{"compound": "isolated neutral Mo–In diatomic system", "system": "lowest-energy electronic state found", "method": "scalar-relativistic r2SCAN", "highest occupied orbital energy (0.8 Å apart) [eV]": -3.79, "highest occupied orbital energy (0.9 Å apart) [eV]": -3.81, "highest occupied orbital energy (1 Å apart) [eV]": -3.81, "highest occupied orbital energy (1.1 Å apart) [eV]": -3.83, "highest occupied orbital energy (1.2 Å apart) [eV]": -3.93, "highest occupied orbital energy (1.3 Å apart) [eV]": -4.20}
{"compound": "isolated neutral V–Tl diatomic system", "system": "lowest-energy electronic state found", "method": "scalar-relativistic r2SCAN", "highest occupied orbital energy (0.7 Å apart) [eV]": -3.81, "highest occupied orbital energy (0.8 Å apart) [eV]": -2.63, "highest occupied orbital energy (0.9 Å apart) [eV]": -3.75, "highest occupied orbital energy (1 Å apart) [eV]": -3.79, "highest occupied orbital energy (1.1 Å apart) [eV]": -3.93, "highest occupied orbital energy (1.2 Å apart) [eV]": -4.18}
{"compound": "an isolated pair of neutral He and Cr atoms", "system": "lowest electronic state found", "method": "scalar-relativistic r2SCAN", "highest occupied orbital energy (0.05 Å apart) [eV]": -3.80, "highest occupied orbital energy (0.07 Å apart) [eV]": -3.29, "highest occupied orbital energy (0.1 Å apart) [eV]": -2.89, "highest occupied orbital energy (0.125 Å apart) [eV]": -2.94, "highest occupied orbital energy (0.15 Å apart) [eV]": -3.10, "highest occupied orbital energy (0.2 Å apart) [eV]": -3.63}
{"compound": "an isolated pair of neutral He and Ga atoms", "system": "lowest electronic state found", "method": "scalar-relativistic r2SCAN", "highest occupied orbital energy (1.3 Å apart) [eV]": -3.48, "highest occupied orbital energy (1.4 Å apart) [eV]": -3.38, "highest occupied orbital energy (1.5 Å apart) [eV]": -3.31, "highest occupied orbital energy (1.6 Å apart) [eV]": -3.26, "highest occupied orbital energy (1.8 Å apart) [eV]": -3.19, "highest occupied orbital energy (2 Å apart) [eV]": -3.16}
{"compound": "isolated neutral Hf–Pt diatomic system", "system": "lowest-energy electronic state found", "method": "scalar-relativistic r2SCAN", "highest occupied orbital energy (0.45 Å apart) [eV]": -3.29, "highest occupied orbital energy (0.5 Å apart) [eV]": -4.09, "highest occupied orbital energy (0.6 Å apart) [eV]": -3.39, "highest occupied orbital energy (0.7 Å apart) [eV]": -3.47, "highest occupied orbital energy (0.8 Å apart) [eV]": -4.26, "highest occupied orbital energy (0.9 Å apart) [eV]": -4.48}
{"compound": "an isolated pair of neutral Sc and Os atoms", "system": "lowest electronic state found", "method": "scalar-relativistic r2SCAN", "highest occupied orbital energy (0.7 Å apart) [eV]": -2.45, "highest occupied orbital energy (0.8 Å apart) [eV]": -3.06, "highest occupied orbital energy (0.9 Å apart) [eV]": -3.20, "highest occupied orbital energy (1 Å apart) [eV]": -3.21, "highest occupied orbital energy (1.1 Å apart) [eV]": -3.18, "highest occupied orbital energy (1.2 Å apart) [eV]": -3.16}
{"compound": "isolated neutral Si–Tc diatomic system", "system": "lowest-energy electronic state found", "method": "scalar-relativistic r2SCAN", "highest occupied orbital energy (1.8 Å apart) [eV]": -4.61, "highest occupied orbital energy (2 Å apart) [eV]": -4.87}
{"compound": "isolated neutral F–Ar diatomic system", "system": "lowest-energy electronic state found", "method": "scalar-relativistic r2SCAN", "highest occupied orbital energy (0.1 Å apart) [eV]": -2.79, "highest occupied orbital energy (0.125 Å apart) [eV]": -2.10, "highest occupied orbital energy (0.15 Å apart) [eV]": -1.88, "highest occupied orbital energy (0.2 Å apart) [eV]": -2.11, "highest occupied orbital energy (0.25 Å apart) [eV]": -2.52, "highest occupied orbital energy (0.3 Å apart) [eV]": -2.74}
{"compound": "isolated neutral Tc–I diatomic system", "system": "lowest-energy electronic state found", "method": "scalar-relativistic r2SCAN", "highest occupied orbital energy (0.8 Å apart) [eV]": -4.29, "highest occupied orbital energy (0.9 Å apart) [eV]": -3.78, "highest occupied orbital energy (1 Å apart) [eV]": -4.31, "highest occupied orbital energy (1.1 Å apart) [eV]": -4.19, "highest occupied orbital energy (1.2 Å apart) [eV]": -4.72, "highest occupied orbital energy (1.3 Å apart) [eV]": -4.33}
{"compound": "isolated neutral Zr–In diatomic system", "system": "lowest-energy electronic state found", "method": "scalar-relativistic r2SCAN", "highest occupied orbital energy (2.2 Å apart) [eV]": -3.81, "highest occupied orbital energy (2.4 Å apart) [eV]": -3.79, "highest occupied orbital energy (2.6 Å apart) [eV]": -3.73}
{"compound": "isolated neutral Mn–Sn diatomic system", "system": "lowest-energy electronic state found", "method": "scalar-relativistic r2SCAN", "highest occupied orbital energy (0.7 Å apart) [eV]": -4.54, "highest occupied orbital energy (0.8 Å apart) [eV]": -4.61, "highest occupied orbital energy (0.9 Å apart) [eV]": -4.86, "highest occupied orbital energy (1 Å apart) [eV]": -4.73, "highest occupied orbital energy (1.1 Å apart) [eV]": -4.61, "highest occupied orbital energy (1.2 Å apart) [eV]": -4.36}
{"compound": "isolated neutral Ne–Ag diatomic system", "system": "lowest-energy electronic state found", "method": "scalar-relativistic r2SCAN", "highest occupied orbital energy (1.1 Å apart) [eV]": -2.01, "highest occupied orbital energy (1.2 Å apart) [eV]": -2.68, "highest occupied orbital energy (1.3 Å apart) [eV]": -3.19, "highest occupied orbital energy (1.4 Å apart) [eV]": -3.51, "highest occupied orbital energy (1.5 Å apart) [eV]": -3.73, "highest occupied orbital energy (1.6 Å apart) [eV]": -3.89}
{"compound": "isolated neutral Ta–Au diatomic system", "system": "lowest-energy electronic state found", "method": "scalar-relativistic r2SCAN", "highest occupied orbital energy (1.6 Å apart) [eV]": -3.37, "highest occupied orbital energy (1.8 Å apart) [eV]": -3.30, "highest occupied orbital energy (2 Å apart) [eV]": -3.55, "highest occupied orbital energy (2.2 Å apart) [eV]": -3.81}
{"compound": "an isolated pair of neutral K and Br atoms", "system": "lowest electronic state found", "method": "scalar-relativistic r2SCAN", "highest occupied orbital energy (0.2 Å apart) [eV]": -5.44, "highest occupied orbital energy (0.25 Å apart) [eV]": -6.02, "highest occupied orbital energy (0.3 Å apart) [eV]": -5.54, "highest occupied orbital energy (0.35 Å apart) [eV]": -5.57, "highest occupied orbital energy (0.4 Å apart) [eV]": -5.23, "highest occupied orbital energy (0.45 Å apart) [eV]": -4.62}
{"compound": "an isolated pair of neutral V and Cu atoms", "system": "lowest electronic state found", "method": "scalar-relativistic r2SCAN", "highest occupied orbital energy (1.1 Å apart) [eV]": -3.95, "highest occupied orbital energy (1.2 Å apart) [eV]": -3.76, "highest occupied orbital energy (1.3 Å apart) [eV]": -3.58, "highest occupied orbital energy (1.4 Å apart) [eV]": -3.44, "highest occupied orbital energy (1.5 Å apart) [eV]": -3.19, "highest occupied orbital energy (1.6 Å apart) [eV]": -2.97}
{"compound": "isolated neutral F–Na diatomic system", "system": "lowest-energy electronic state found", "method": "scalar-relativistic r2SCAN", "highest occupied orbital energy (0.1 Å apart) [eV]": -2.33, "highest occupied orbital energy (0.125 Å apart) [eV]": -1.94, "highest occupied orbital energy (0.15 Å apart) [eV]": -4.16, "highest occupied orbital energy (0.2 Å apart) [eV]": -9.85, "highest occupied orbital energy (0.25 Å apart) [eV]": -8.08, "highest occupied orbital energy (0.3 Å apart) [eV]": -5.34}
{"compound": "isolated N⁰–N⁰ atom pair", "system": "lowest-energy electronic state found", "method": "scalar-relativistic r2SCAN", "highest occupied orbital energy (0.6 Å apart) [eV]": -9.61, "highest occupied orbital energy (0.7 Å apart) [eV]": -10.74, "highest occupied orbital energy (0.8 Å apart) [eV]": -11.09, "highest occupied orbital energy (0.9 Å apart) [eV]": -10.97, "highest occupied orbital energy (1 Å apart) [eV]": -10.84}
{"compound": "isolated neutral K–Sb diatomic system", "system": "lowest-energy electronic state found", "method": "scalar-relativistic r2SCAN", "highest occupied orbital energy (0.25 Å apart) [eV]": -1.25, "highest occupied orbital energy (0.3 Å apart) [eV]": -3.09, "highest occupied orbital energy (0.35 Å apart) [eV]": -3.26, "highest occupied orbital energy (0.4 Å apart) [eV]": -3.19, "highest occupied orbital energy (0.45 Å apart) [eV]": -3.25, "highest occupied orbital energy (0.5 Å apart) [eV]": -3.18}
{"compound": "isolated neutral Li–Os diatomic system", "system": "lowest-energy electronic state found", "method": "scalar-relativistic r2SCAN", "highest occupied orbital energy (0.9 Å apart) [eV]": -4.58, "highest occupied orbital energy (1 Å apart) [eV]": -4.50, "highest occupied orbital energy (1.1 Å apart) [eV]": -4.41, "highest occupied orbital energy (1.2 Å apart) [eV]": -4.33, "highest occupied orbital energy (1.3 Å apart) [eV]": -4.89, "highest occupied orbital energy (1.4 Å apart) [eV]": -5.11}
{"compound": "isolated neutral Ga–Br diatomic system", "system": "lowest-energy electronic state found", "method": "scalar-relativistic r2SCAN", "highest occupied orbital energy (0.25 Å apart) [eV]": -2.49, "highest occupied orbital energy (0.3 Å apart) [eV]": -2.84, "highest occupied orbital energy (0.35 Å apart) [eV]": -3.72, "highest occupied orbital energy (0.4 Å apart) [eV]": -5.50, "highest occupied orbital energy (0.45 Å apart) [eV]": -4.02, "highest occupied orbital energy (0.5 Å apart) [eV]": -3.35}
{"compound": "an isolated pair of neutral Al and Bi atoms", "system": "lowest electronic state found", "method": "scalar-relativistic r2SCAN", "highest occupied orbital energy (0.25 Å apart) [eV]": -2.18, "highest occupied orbital energy (0.3 Å apart) [eV]": -1.57, "highest occupied orbital energy (0.35 Å apart) [eV]": -1.54, "highest occupied orbital energy (0.4 Å apart) [eV]": -1.39, "highest occupied orbital energy (0.45 Å apart) [eV]": -2.56, "highest occupied orbital energy (0.5 Å apart) [eV]": -2.50}
{"compound": "isolated neutral Cr–Rh diatomic system", "system": "lowest-energy electronic state found", "method": "scalar-relativistic r2SCAN", "highest occupied orbital energy (2 Å apart) [eV]": -4.19}
{"compound": "isolated neutral Ni–Re diatomic system", "system": "lowest-energy electronic state found", "method": "scalar-relativistic r2SCAN", "highest occupied orbital energy (1.4 Å apart) [eV]": -4.51, "highest occupied orbital energy (1.5 Å apart) [eV]": -4.49, "highest occupied orbital energy (1.6 Å apart) [eV]": -4.50, "highest occupied orbital energy (1.8 Å apart) [eV]": -4.54, "highest occupied orbital energy (2 Å apart) [eV]": -4.46}
{"compound": "an isolated pair of neutral Mn and Cd atoms", "system": "lowest electronic state found", "method": "scalar-relativistic r2SCAN", "highest occupied orbital energy (1.3 Å apart) [eV]": -3.90, "highest occupied orbital energy (1.4 Å apart) [eV]": -3.42, "highest occupied orbital energy (1.5 Å apart) [eV]": -3.90, "highest occupied orbital energy (1.6 Å apart) [eV]": -3.82, "highest occupied orbital energy (1.8 Å apart) [eV]": -3.63, "highest occupied orbital energy (2 Å apart) [eV]": -3.40}